Computed values

At the HSE06 + transition-state theory with a kT/h prefactor level, a silicon dangling bond back-bonded to three oxygen atoms near the interface of SiO<sub>2</sub> with Si<sub>0.75</sub>Ge<sub>0.25</sub>(110) coherently strained to Si (4.3 Å into the amorphous SiO2 from interface 2, total charge 0, reaction: Si-H + HCl → Si-Cl + H2) (remark: one path at one site in one model; an end point may not be fully relaxed; not checked against measurements) shows a log10(k<sub>reverse</sub> [s⁻¹]) at 125 °C, incl. ZPE of -19.5 and a log10(k<sub>reverse</sub> [s⁻¹]) at 400 °C, incl. ZPE of -6.0.
According to r2SCAN + transition-state theory with a kT/h prefactor, a Si dangling bond (backed by two Si and one Ge, a centre of the Pb family) near the interface of SiO<sub>2</sub> on strained Si<sub>0.5</sub>Ge<sub>0.5</sub>(001), lattice-matched in-plane to Si (0.9 Å into the Si0.5Ge0.5 from interface 1, total charge 0, reaction: Si-H + H2O → Si-OH + H2) (remark: one path at one site in one model; not checked against measurements) has a log10(k<sub>reverse</sub> [s⁻¹]) at 125 °C, incl. ZPE of -10.3 and a log10(k<sub>reverse</sub> [s⁻¹]) at 400 °C, incl. ZPE of -0.6.